Zn$_{4}$SeS$_{3}$ (space group #215), at 5 GPa
functional: WC
theoretical direct gap E$_{g}$,dir: 1.979 eV

InB$_{3}$N$_{3}$Sb (space group #25), at 4 GPa
functional: PBE+D3(BJ)
unit-cell parameter a: 2.637 Å
unit-cell parameter b: 6.004 Å
lattice constant c: 8.221 Å
density: 3.967 g/cm^3
mean nearest-neighbor separation: 1.590 Å
min. In–1NN distance: 2.238 Å

MnZnO$_{3}$ (space group #155)
functional: PBEsol
maximum atom-resolved spin moment: 2.241 μ_B

Pd$_{2}$PtNi$_{5}$ (space group #123)
functional: PBEsol
density of states N(E) averaged over approximately E$_{F}$ ± 0.2 eV: 1.589 states/eV per atom
spin polarization P close to the Fermi level: -71.75 %
maximum atom-resolved spin moment: 0.781 μ_B

Ba2SnPbO6 (space group Fm-3m), +2% biaxial strain in the (001) plane
functional: PBE
energy difference ΔE with respect to the unstrained lattice: 8.464 meV atom⁻¹
mean biaxial stress (tension positive): 4.465 GPa

SrEu$_{2}$Rh$_{8}$B$_{6}$ (space group #69)
functional: PBE+U
net magnetic moment μ: 0.8 μB per atom

Ti$_{10}$Ge$_{5}$Si (space group #38), +1% biaxial strain in the (100) plane
functional: PBEsol
d$_{max}$ from Ti to its first coordination shell: 3.313 Å
out-of-plane strain normal to (100): -0.377 %

cotunnite (PbCl2) (space group Pnma), +1.2% biaxial strain in the (010) plane
functional: rSCAN
hole effective mass m$_{h}$* harmonically averaged over directions: 3.477 m_0

LuInGa$_{2}$O$_{6}$ (space group #164), on the lattice of ScInGa2O6
functional: RPBE
theoretical bandgap energy: 2.0 eV

CdMgSSe (space group #156)
functional: PBE
density: 3.886 g/cm^3
mean nearest-neighbor separation: 2.525 Å
unit-cell parameter a: 4.229 Å
lattice constant c: 6.834 Å
mean distance d$_{avg}$ of the 4 nearest atoms from the Mg site: 2.555 Å

In$_{2}$SeS (space group #164)
functional: GW (G0W0@PBE)
theoretical direct gap E$_{g}$,dir: 1.207 eV

Al$_{3}$PAs$_{2}$ (space group #119)
functional: HSE06
theoretical bandgap energy: 2.1 eV